1. tetragonal In3Te (110) surface (P4/mmm, No. 123), 8.3 Å film: HSE03 vacuum work function 4.28 eV
2. rhombohedral ZnCuPt2Sc4 (11-20) surface (R-3m, No. 166), 6.9 Å film: r2SCAN vacuum work function 3.69 eV
3. Ag3Cu7 (P4/mmm), (101) surface, 11.2 Å film: vdW-DF2 vacuum work function 4.72 eV
4. SnNi2LaP, (100)-oriented film, about 11 Å thick (on the ordered crystal's own axes): HSE06 vacuum work function 3.79 eV